TaW2B4 [#71]
functional: r2SCAN
compression modulus: 345 GPa

GdPtZn2 [Cmcm], (010) surface
functional: r2SCAN
E_surf: 1.1 J m⁻²

YCoC [#131]
functional: r²SCAN+rVV10
computed band gap: 0.0 eV
experimental value: band gap 0 eV (a metal, no gap)

Ti16C8BiAs7 [P-6m2]
functional: r2SCAN
net spin moment: 0.0 μ_B/atom

Th3P4-type U3As4 [I-43d]
functional: r²SCAN+rVV10
D_calc: 10.72 g/cm³
signed distance to the hull of all other phases (positive above): -22 meV per atom
crystal binding energy relative to isolated atoms: 5.37 eV/atom
Fermi-level density of states: 0.45 per eV per atom

Sc3Zr4N8 [#12]
functional: r²SCANh
net spin moment: 0.0 μ_B/atom

ZnBeO2 [#33]
functional: a fit to the RPA's screening (on r²SCAN's bands)
range-separation parameter: 1.49 Å⁻¹

ScTi3N4 [#65], Cu at infinite dilution
functional: r2SCAN
enthalpy of dissolution per Cu atom: 1.60 eV
enthalpy of solution of Cu at saturation: 1.60 eV
Cu impurity relaxation volume Ω_rel: 1.0 Å3
heat of solution at saturation minus that from the element: 0.00 eV

Zn4Fe4Rh3VO16 [C2/m]
functional: HSE06
net spin moment: 0.1 μ_B/atom

MgW2O6 [Pmn21]
functional: r²SCAN+U+rVV10
shear modulus: 83 GPa
Young's modulus (Y): 209 GPa

CaIrP [#109]
functional: r2SCAN
shear modulus: 44 GPa
Young's modulus (Y): 118 GPa

ZrVTc2 [Fm-3m]
functional: r2SCAN
volume: 15 Å³/atom

Hg8Cd3WTe12 [#1]
functional: r²SCAN+rVV10
formation enthalpy: -0.1 eV/atom

C49 ZrSi2
functional: PBEsol
net spin moment: 0.0 μ_B/atom

Sr2Cu2HfSe5 [C2/m]
functional: r²SCAN+rVV10
compression modulus: 56 GPa

Y3Zr2N4 [#12]
functional: r2SCAN
formation enthalpy: -1.7 eV/atom

IrGa4Al [#140], compare: elements
functional: LDA
V0 (LDA): 15.96 Å³/atom
E_form calculated within the LDA: -0.341 eV/atom

Sc4GeSe3 [#221]
functional: HSE06 with spin-orbit coupling
computed band gap: 0.0 eV

Al2Se2S [#44]
functional: r2SCAN
compression modulus: 32 GPa

Nb4FeSi [#124]
functional: r2SCAN
shear modulus: 99 GPa
Young's modulus (Y): 252 GPa

La2WN3 [#71]
functional: r²SCAN, harmonic
minimum optical phonon frequency at q = 0 (r2SCAN, imaginary given as negative): 108 cm-1
highest Γ-point phonon frequency without LO-TO splitting (r2SCAN): 626 cm-1
minimum r2SCAN phonon frequency at cell-doubling zone-boundary points (negative if imaginary): 19 cm-1
frequency of the most unstable phonon mode from r2SCAN (negative, or 0 if all modes are stable): 0 cm-1
maximum phonon frequency (r2SCAN): 779 cm-1
phonon DOS centroid (r2SCAN): 275 cm-1

Sc6TeSe5 [#187]
functional: r2SCAN
formation enthalpy: -1.7 eV/atom

Zn5In2Te8 [I-4m2]
functional: HSE06 with spin-orbit coupling where it matters, averaged at 300 K, over all directions
⟨mh*⟩ (HSE06): 0.56 mₑ

HoB (0 1 0) [#63]
functional: r²SCAN+rVV10
E_surf: 0.9 J m⁻²